r²SCAN+rVV10 run on Ge3ScTe6 [P2_1/m] finished: bulk resistivity times mean free path along the axis where the product is largest = 628 ×10⁻¹⁶ Ω m²
r2SCAN run on CoMnNi14 [Amm2] finished: PDOS(E_F) of manganese 3d orbitals per eV per atom of Mn = 0.25, PDOS(E_F) of cobalt 3d orbitals per eV per atom of Co = 0.97, PDOS(E_F) of nickel 3d orbitals per eV per atom of Ni = 0.98
r2SCAN run on KNaCaMg5Si8O22F2 [C2] finished: hull distance = 0.0 meV per atom, cohesive energy = 5.97 eV/atom, density ρ = 3.05 g/cm^3
r2SCAN run on Rh2MnSi [P4/mmm] finished: Rh–Si nearest-neighbor distance = 2.47 angstrom, Rh–Mn nearest-neighbor distance = 2.74 angstrom
r2SCAN run on CeLiOTe [P4/nmm] finished: hull distance = 10 meV per atom, cohesive energy = 5.11 eV/atom, density ρ = 5.70 g/cm^3, ΔE_f with SOC = -2.440 eV/atom
r2SCAN run on AsAuPd5 [P4/mmm] finished: real part ε_1 of the complex permittivity for 633 nm light = -4.7, imaginary dielectric function ε_2(633 nm) = 18
r²SCAN+U run on Cl6CrCuNa [C2] finished: m_e* = 23.00 m₀
r2SCAN run on Ti2VSe4 [C2/m] finished: m_e* = 2.60 m₀
r2SCAN run on AlLa4Pd [P2_1/m] finished: magnitude of C_Q(Al) = 2.32 MHz, maximum aluminum nuclear quadrupole resonance (NQR) frequency = 0.625 MHz
r2SCAN run on BaO6PtU [P-31c] finished: basal-plane hole effective mass = 1.8 m₀, hole effective mass along [001] = 1.7 m₀
HSE06 run on YBiCr2O6 [R3] finished: theoretical energy band gap = 3.5 eV
r²SCAN+rVV10 run on BiSc5Te4 [Immm] finished: occupation n_5s per Te atom = 1.7, band center ε_5s − E_F of occupied Te states = -12.94 eV, occupation n_5p per Te atom = 4.7, band center ε_5p − E_F of occupied Te states = -4.64 eV
r2SCAN run on Au2Ba2Mg [Ibam] finished: DOS(E_F) (with SOC) = 0.42 per eV per atom
r2SCAN run on Ag5Ga3 [Immm] finished: plasma energy ħω_p = 6.58 eV, Fermi-surface rms average of v_F = 11.6 ×10⁵ m/s, product of resistivity and mean free path = 13.9 ×10⁻¹⁶ Ω m², smallest principal plasma frequency = 5.63 eV, plasma frequency along the direction where it is highest = 7.52 eV, ρλ product along the best axis = 11.7 ×10⁻¹⁶ Ω m²
r2SCAN run on MnMo3Nb4 [P4/mmm] finished: maximum local spin magnetic moment μ_spin within a sphere = 2.75 Bohr magnetons
r²SCAN+rVV10 run on F3H4NOTi [Pma2] finished: hull distance = 44 meV per atom, cohesive energy = 4.47 eV/atom, density ρ = 2.61 g/cm^3